Simulation summary

[WC] RuCoSi2 (P21): net magnetic moment μ = 0.14 μB/atom
[PET-OMAD-S (machine-learned potential)] trigonal ZrVTa2Ti2C6 (P3m1): average volume per atom = 10.5 Å³ per atom
[rev-vdW-DF2] MgCdPb2O4 (P4mm), at 2 GPa: volumetric strain = -7.322 %
[DFT-PBEsol] trigonal InGaN2 (P3m1), +3.6% shear strain between [0001] and [1-100] (remark: doubtful: the gap is so narrow that the bands may be inverted): electron band mass = 0.05 m_0
[revPBE+D3(BJ)] trigonal CdHgSeTe (P3m1): average volume per atom = 31.5 Å³ per atom
[MACE-MPA-0 (machine-learned potential)] monoclinic Hf4Zr2CP5 (Cm) (remark: without LO-TO splitting): highest-frequency Γ mode without LO–TO splitting = 427 cm-1
[DFT-PBE] HfZr3O8 (P1), +3% uniaxial strain along [001]: E(ε) − E(0) = 7.176 meV atom⁻¹, applied uniaxial stress (σ > 0 for tension) = 6.829 GPa
[DFT-PBE] trigonal Zr3W3Al2C4 (P-3m1): D_calc = 9.264 g/cm^3, average distance from each atom to its closest neighbor = 2.303 Å, lattice parameter a = 3.149 Å, c-axis length = 19.35 Å, Zr-site bond distance averaged over the first neighbor shell = 2.280 Å
[DFT-PBE] tetragonal Al2NP (P-4m2), +2.4% biaxial strain in the (110) plane, other dimensions held (remark: doubtful): density of states within about 0.2 eV of the Fermi energy = 0.079 states/eV per atom
[HSE06@PBE] T2-MgAl2C2: computed Eg^dir = 3.811 eV
[TPSS] monoclinic Sn2Ge2SeTe3 (Cm) (remark: doubtful: the gap is so narrow that the bands may be inverted): harmonic average of the effective mass of holes over crystal directions = 0.270 m_0
[GFN1-xTB (tight binding)] monoclinic GeSi5N8 (Pm), -3% biaxial strain in the (001) plane: average volume per atom = 11.2 Å³ per atom
[DFT (LDA)] PtCu (P3m1), +2.25% biaxial strain in the (0001) plane: average volume per atom = 13.5 Å³ per atom
[PBE+D3] MgSnSb2 (Ima2): computed electronic band gap = 0.00 eV
[DFT-PBE] MgZnO2 (Pm): shortest bond length from O to its first coordination sphere = 2.109 Å, distance from oxygen to the furthest atom in its first coordination sphere = 2.182 Å
[DFT-PBEsol] thortveitite-type In2Ge2O7 (C2/m), +1.2% uniaxial strain along [001]: harmonic average of the effective mass of holes over crystal directions = 1.271 m_0, E(ε) − E(0) = 0.775 meV atom⁻¹, applied uniaxial stress (σ > 0 for tension) = 1.610 GPa